transition-state theory on rev-vdW-DF2//r2SCAN+rVV10 predicts that the reaction [C4H9S]* + Hf(OtBu)4 → OtBu* + [C4H9S]Hf(OtBu)3 (Hf(OtBu)4 = tetrakis(tert-butoxo)hafnium) at a full inhibitor layer of butanethiol (bound by BuSH + OH* → C4H9S* + H2O; 3.3 per nm²) on a-HfO2 slab with 6.7 surface OH per nm² (cell footprint 1.19 nm², gas pressure set to 10 Pa) (remark: not checked against measurements; crowded by its periodic images; from a constrained structure, not a true saddle; one patch of a glass that a learned potential made; with estimated vibrations) has a decadic logarithm of the rate coefficient in s⁻¹ for reaction out of the adsorbed state at 250 °C of -10.8.